Computed values

* trigonal Pr₂O₂Se(0001) on a tetragonal Ba₂HfS₄(001) substrate: r2SCAN+rVV10 with HSE06 band edges (remark: 4f levels left out) band offset VBM(Pr₂O₂Se) − VBM(Ba₂HfS₄) 0.31 eV, band offset CBM(Pr₂O₂Se) − CBM(Ba₂HfS₄) 1.69 eV